DFT results

Calculations on LiHg₂TlTe₄ (No. 121) with SG4 (remark: without LO-TO splitting) yield a maximum zone-center phonon frequency (no LO-TO splitting) of 331 cm-1. With optB88-vdW, we obtain for Sr₂PtGe (No. 160) (remark: doubtful) an average band velocity magnitude at EF of 3.037 10⁵ m/s. Calculations on C₄₀H₄₂ (No. 2) (pressurized to 1 GPa) with mBEEF yield an electron effective mass of 2.87 m0. Calculations on Ru₃Ni (No. 123) with LDA+SOC yield a near-Fermi-level density of states (DOS, window half-width ≈ 0.2 eV) of 1.332 states/eV per atom. With rSCAN, we obtain for ordered Mg₀.₅Hg₀.₅Te (No. 31) (uniaxial strain ∥ [010]: +1.5%) a directional harmonic mean hole mass ⟨1/mh*⟩⁻¹ of 0.233 m0, an elastic strain energy of 0.896 meV/atom and a stress along the uniaxial loading direction (positive for tension) of 0.553 GPa. With HSE06 hybrid DFT, we obtain for rh-In₂O₃ (shear strain of +6.75% between the [11̄00] and [112̄0] directions) a mean NN distance of 2.111 Å, a smallest first-neighbour distance of oxygen of 2.104 Å and a distance from O to its farthest first-shell neighbor of 2.302 Å. Calculations on AuInGeSe2S2 (C2) (-0.8% uniaxial strain along [100]) with HSE06 hybrid DFT yield a cell volume per atom of 24.7 Å³ per atom. With DFT-LDA, we obtain for C₁₂H₃₂N₂O₉ (No. 5) (remark: doubtful: it includes the strain energy of another functional's geometry) a formation energy from the elements of -0.58 eV per atom.